Within DFT-HSE06, Zr on Hf's site in HfO2 (Pca21) is found to have a charge-state transition level (0/1-) referenced to the VBM of 5.67 eV and a charge-state transition level (0/1-) under the CBM of 0.41 eV. Within r2SCAN+rVV10, a dilute Sc solute in Sb8Te9 (R-3m) (remark: it replaces Sb) is found to have a dissolution energy at saturation of 0.12 eV and a volume change ΔV of -3.8 Å³ per solute atom. Within DFT-HSE06, a pair made of fluorine incorporated on the oxygen sublattice and tin incorporated on the indium sublattice in InGaZnO4 (indium gallium zinc oxide) (P2/m, No. 10) (ordered arrangement of the alloy atoms) is found to have a pairing energy for F_O^1+ + Sn_In^1+ -> (F_O–Sn_In)^2+ (positive = bound) of -0.55 eV. A pair made of germanium incorporated on the aluminum sublattice and an oxygen-site vacancy in sapphire (aluminum(III) oxide) was studied in DFT-HSE06 (remark: Ge_Al–v_O can rearrange into a lower defect), where its metastable charge-state transition level (3+/2+) referenced to the VBM equals 2.41 eV, its metastable charge-state transition level (3+/2+) under the CBM equals 5.70 eV, its metastable charge-state transition level (2+/1+) referenced to the VBM equals 2.25 eV and its metastable charge-state transition level (2+/1+) under the CBM equals 5.86 eV. The molybdenum self-interstitial in ZrMo2O8 (zirconium(IV) molybdate) (C2/m, No. 12) was studied in r2SCAN+rVV10 with HSE06 band edges (remark: further charges may be stable), where its ZPL energy for electron capture by the +5 charge state equals 2.30 eV, its structural relaxation energy after a defect of charge +5 captures an electron equals 1.50 eV, its average phonon energy for electron capture in charge state +5 equals 31 meV, its lower bound on the Huang–Rhys factor S for electron capture in charge state +5 equals 47.7, its classical electron capture barrier ΔEb (initial charge +5) equals 0.10 eV and its PL band maximum ħω_max for radiative capture of a CBM electron in charge state +5 equals 0.79 eV. Within DFT-r2SCAN, the Ga2GeO4 (120) surface (Ama2, No. 40) (a half-occupied layer of O termination above O and Ga) is found to have a surface energy averaged over both terminations of 0.94 J/m2, an energy of filled surface states above the top of the valence band of 0.84 eV, an onset of empty surface states below the bulk CB edge of 0.46 eV and a half the trace of the mean surface stress tensor (tensile positive) of -1.0 N/m. Within r2SCAN+U, Mg2V4O9 (C2/c, No. 15) is found to have a distance between the nearest vanadium and oxygen atoms of 1.85 Å and a distance between the nearest magnesium and oxygen atoms of 2.00 Å. Within r2SCAN with HSE06 band edges, fluorine incorporated on the tellurium sublattice in wurtzite beryllium telluride (at the chemical potential limit most favorable to the defect) is found to have a ΔEf(q = +1) with the Fermi energy at the VBM of 1.65 eV, a ΔEf(q = 0) with the Fermi energy at the VBM of 3.44 eV and a ΔEf(q = -1) with the Fermi energy at the VBM of 5.28 eV. Within DFT-r2SCAN, the Mn3Ta2S8 (010) surface (Pbam, No. 55) (S termination above Mn and S) is found to have a sphere-integrated magnetisation of the outermost manganese atoms of 3.26 Bohr magnetons. A disordered solid solution of AgGa0.25In0.75Te2 (I-42d, No. 122) was studied in DFT-HSE06, where its computed band gap including spin-orbit coupling equals 0.85 eV and its computed band-gap bowing equals 0.11 eV. Silicon incorporated on the gallium sublattice in CuBeGaSe3 (Cm, No. 8) was studied in DFT-HSE06 (remark: further charges may be stable), where its charge-state transition level (1+/1-) referenced to the VBM equals 1.37 eV and its charge-state transition level (1+/1-) under the CBM equals 0.43 eV. Within r2SCAN+rVV10 with HSE06 band edges, Er on Cd's site in Ag2CdGeTeSe3 (Cm) (in the growth that favours it most) is found to have a formation energy (EF = Eg/2) of 1.32 eV. Within DFT-r2SCAN, a disordered solid solution of Co2Mn0.75Ta0.25Al (Fm-3m, No. 225) is found to have an E_f of -0.4 eV/atom. Within r2SCAN+rVV10 with HSE06 band edges, Li on Mg's site in Cu2MgGeTe4 (I-42m) (in the growth that favours it most) is found to have a formation energy (EF = Eg/2) of -0.02 eV. Within DFT-r2SCAN, the β-bismuth tetratitanate (010) surface (Bi2Ti4O11 termination above Bi2Ti4O11) is found to have a surface energy per unit area of 0.8 J/m2. The scandium self-interstitial in Lu3ScO6 (R-3, No. 148) was studied in r2SCAN with HSE06 band edges, where its charge-state transition level (0/1-) referenced to the VBM equals 5.79 eV and its charge-state transition level (0/1-) under the CBM equals 0.16 eV. Within DFT-r2SCAN, the ZnSO4·H2O (010) surface (C2/c, No. 15) (2 O termination above 2 H, from the bulk band edges) is found to have an electron affinity (EA) of 3.3 eV. Within DFT-HSE06, antimony incorporated on the tin sublattice in TiSnO4 (I41md, No. 109) is found to have a charge-state transition level (1+/0) referenced to the VBM of 3.08 eV and a charge-state transition level (1+/0) under the CBM of 0.35 eV. A pair made of boron incorporated on the silicon sublattice and a fluorine interstitial in zinc-blende Si0.5Ge0.5 (ordered arrangement of the alloy atoms) was studied in DFT-HSE06 (remark: B_Si–F_i can rearrange into a lower defect), where its metastable charge-state transition level (1-/2-) referenced to the VBM equals 0.63 eV and its metastable charge-state transition level (1-/2-) under the CBM equals 0.46 eV. Lithium incorporated on the magnesium sublattice in MgInAlTe4 (I-4, No. 82) was studied in r2SCAN+rVV10 with HSE06 band edges (remark: further charges may be stable), where its number of singly occupied orbitals in the 0 charge state equals 1 and its number of singly occupied orbitals in the -1 charge state equals 0.00. The (011) surface of LiMnPO4 (Cmcm) (ending in Li over 4 O, P and 2 Mn) was studied in r2SCAN+U, where its sphere-integrated magnetisation of the outermost manganese atoms equals 4.11 Bohr magnetons. An isolated Nb solute atom in L12 scandium trialuminide (Pm-3m, No. 221) was studied in DFT-r2SCAN (remark: it replaces Sc), where its dissolution energy at saturation equals 0.57 eV and its volume change ΔV equals -6.9 Å³ per solute atom. Within DFT-r2SCAN, the NiPtIrO6 (0001) surface (P-31c, No. 163) (3 O termination above PtIr and, on the other side, Ni termination above 3 O) is found to have a surface energy averaged over both terminations of 0.76 J/m2 and a half the trace of the mean surface stress tensor (tensile positive) of -2.1 N/m. Phosphorus incorporated on the gallium sublattice in zinc-blende gallium monoarsenide was studied in DD-RSH-CAM, where its full width at half maximum of the emission band at 300 K for electron capture at charge +2 equals 0.27 eV.